DFT results

the a-Si<sub>0.7</sub>Y<sub>0.3</sub>O<sub>1.85</sub>/gallium arsenide interface was studied in r2SCAN with hybrid band edges (remark: a learned potential made the glass; this method failed its lab check), where its ΔE<sub>c</sub> (Si<sub>0.7</sub>Y<sub>0.3</sub>O<sub>1.85</sub> minus GaAs) equals 2.963 eV and its ΔE<sub>v</sub> (barrier for holes from GaAs into Si<sub>0.7</sub>Y<sub>0.3</sub>O<sub>1.85</sub>) equals 3.616 eV. Within r2SCAN+rVV10 with HSE06 band edges, 1L tin selenide/bismuth(0001) (remark: this method failed a lab check: a barrier's change between two contacts, against spectra) is found to have a Schottky barrier to the conduction band of 0.798 eV and a Schottky barrier to the valence band of 0.747 eV. the indium triphosphide–AlGaN<sub>2</sub>(0001) interface was studied in r2SCAN with HSE06 band edges (remark: this method failed its lab check), where its Schottky barrier to the conduction band equals 0.82 eV and its Schottky barrier to the valence band equals 3.36 eV. Within r2SCAN+rVV10 with HSE06 band edges, hexagonal zinc oxide (10-10) covered by hexagonal ruthenium(10-11) (remark: this method failed a lab check: a barrier's change between two metals on one substrate) is found to have a Schottky barrier to the conduction band of 0.13 eV and a Schottky barrier to the valence band of 2.39 eV. Measurements on Ru on ZnO find a Schottky barrier for electrons of 0.76 eV (film).